Computed values

TASK predicts that SnTiZrS6 (#156) has a calculated widest gap near the Fermi level of 0.958 eV and a calculated gap between filled and empty levels of 0.958 eV.
BEEF-vdW predicts that the (100) surface of Rh4LaGe2 (#136) (11.6 Å thick) has a density of states within about 0.2 eV of the Fermi level of 0.679 states/eV per atom.